Calculated properties

| compound | symmetry | theory | E_form [eV/atom] |
|---|---|---|---|
| PtAuAg2 | R3m | MACE-MPA-0 (machine-learned potential) | 0.0 |
| Sn2Zn3SeTe4 | R-3m | rVV10 | -0.3 |